Computed values

hybrid DFT (HSE06) run on cubic Re₆Ba₄O₁₉ in I23 finished: theoretical band gap = 0.00 eV
hybrid DFT (HSE06) run on triclinic Al₉GaNiMgTl₂F₃₆ in P1̄ finished: theoretical band gap = 6.51 eV